DFT results

Cl3PY2 (P4/mmm, #123), Si_P defect, 1-in-4 replacement by LDA (remark: doubtful) => density of electronic states g(E) within roughly 0.4 eV on either side of the Fermi level 0.209 states/eV per atom
C4Nb2TaTi (P2/m, #10), neutral Nb_Ta defect, calculated in a cell of 32 atoms by GGA-PBE => density of electronic states g(E) within roughly 0.4 eV on either side of the Fermi level 0.341 states/eV per atom
Al4CuTi (I-4m2, #119) by revPBE => density of electronic states g(E) within roughly 0.4 eV on either side of the Fermi level 0.445 states/eV per atom
FeLi2NiO4 (I-4m2, #119) by r²SCAN (remark: doubtful) => density of electronic states g(E) within roughly 0.4 eV on either side of the Fermi level 0.287 states/eV per atom, spin polarization around the Fermi energy 46.23 %
Se2TaTe2W (P3m1, #156), P_Te defect (next to 3 Ta), 1-in-8 replacement by PBE+D3(BJ) (remark: doubtful: the average over energy may be far from the value at the Fermi level itself, and can even change the other way) => density of electronic states g(E) within roughly 0.4 eV on either side of the Fermi level 0.437 states/eV per atom
HfSi2 (C2/c, #15), Ge_Si defect (next to 4 Hf and 4 Si), 1-in-20 replacement by r²SCAN => density of electronic states g(E) within roughly 0.4 eV on either side of the Fermi level 0.229 states/eV per atom
CoPW (Pnma, #62), Hf_W defect, 1-in-8 replacement by GGA-PBEsol => density of electronic states g(E) within roughly 0.4 eV on either side of the Fermi level 0.636 states/eV per atom
Ag3Au3Sn2 (P-6m2, #187), Bi_Sn defect (site 2 of 2), 1-in-6 replacement by MS2 => density of electronic states g(E) within roughly 0.4 eV on either side of the Fermi level 0.280 states/eV per atom
AuCo7In4 (P2/m, #10), Al_In defect (next to 1 Au, 10 Co and 3 In), 1-in-8 replacement by GGA-PBEsol => density of electronic states g(E) within roughly 0.4 eV on either side of the Fermi level 1.155 states/eV per atom, spin polarization around the Fermi energy -54.03 %, net spin magnetic moment per cell 14.4 Bohr magnetons, maximum local spin moment 1.894 Bohr magnetons
TaTe4W (P-6m2, #187), Sb_Te defect (next to 3 Ta), 6.25% Sb-doped by revTPSS (remark: doubtful: the average over energy may be far from the value at the Fermi level itself, and can even change the other way) => density of electronic states g(E) within roughly 0.4 eV on either side of the Fermi level 0.468 states/eV per atom
CoCuHf2 (P4/mmm, #123), neutral V_Cu defect, calculated in a cell of 32 atoms by GGA-PBEsol => density of electronic states g(E) within roughly 0.4 eV on either side of the Fermi level 0.893 states/eV per atom
ZrNiAl-type AlPdY by r²SCAN => density of electronic states g(E) within roughly 0.4 eV on either side of the Fermi level 0.636 states/eV per atom
ordered W0.75Mo0.25Te2 (Pm, #6) by optB88-vdW => density of electronic states g(E) within roughly 0.4 eV on either side of the Fermi level 0.315 states/eV per atom
rock-salt CHf (Fm-3m, #225), Nb_Hf defect, 12.5% Nb-doped by LDA => density of electronic states g(E) within roughly 0.4 eV on either side of the Fermi level 0.170 states/eV per atom
MoVS4 (P-6m2) by r2SCAN+D3(BJ) => density of electronic states g(E) within roughly 0.4 eV on either side of the Fermi level 0.157 states/eV per atom, spin polarization around the Fermi energy -36.13 %, maximum local spin moment 0.846 Bohr magnetons
CHfNNb (R3m, #160), neutral V_Nb defect, calculated in a cell of 28 atoms by GGA-PBEsol => density of electronic states g(E) within roughly 0.4 eV on either side of the Fermi level 0.254 states/eV per atom